{"compound": "tetragonal SrPtAl2Si", "space_group": "No. 107", "system": "(100) face, d_slab = 12.6 Å", "method": "r2SCAN meta-GGA", "electron work function [eV]": 3.87}
{"compound": "HfTi2VSe8", "system": "I substituting for Se (next to 1 Hf and 2 Ti) in a sheet, 1 in 16", "method": "N12", "remark": "doubtful", "electron work function [eV]": 5.15}